{"compound": "Nb3TaTiMo2", "space_group": "R-3m", "system": "2 + 2 superlattice", "method": "r2SCAN meta-GGA", "D(E) averaged from about 0.4 eV below to about 0.4 eV above EF [states/eV per atom]": 1.015}
{"compound": "Pd3Se", "space_group": "Cmcm, no. 63", "method": "r2SCAN+SOC", "D(E) averaged from about 0.4 eV below to about 0.4 eV above EF [states/eV per atom]": 0.520}
{"compound": "RhTa", "space_group": "P4/mmm, no. 123", "method": "MS2", "D(E) averaged from about 0.4 eV below to about 0.4 eV above EF [states/eV per atom]": 0.778}
{"compound": "ordered MoAs0.5P0.5", "space_group": "Pmm2, no. 25", "system": "(1,1) superlattice", "method": "OFR2", "D(E) averaged from about 0.4 eV below to about 0.4 eV above EF [states/eV per atom]": 0.446}
{"compound": "ordered Hf1.5Zr1.5N", "space_group": "R-3, no. 148", "system": "(2,2) superlattice", "method": "WC", "D(E) averaged from about 0.4 eV below to about 0.4 eV above EF [states/eV per atom]": 0.734}
{"compound": "Hf2IrPdSi2", "space_group": "Pmc21", "system": "1 + 1 superlattice", "method": "TPSS", "D(E) averaged from about 0.4 eV below to about 0.4 eV above EF [states/eV per atom]": 0.509}
{"compound": "PdNi3Ge2", "space_group": "P4mm", "method": "r2SCAN meta-GGA", "D(E) averaged from about 0.4 eV below to about 0.4 eV above EF [states/eV per atom]": 0.258}
{"compound": "Zn2SiGeP4", "space_group": "Pc, no. 7", "system": "(2,2) superlattice", "method": "r2SCAN meta-GGA", "D(E) averaged from about 0.4 eV below to about 0.4 eV above EF [states/eV per atom]": 0.115}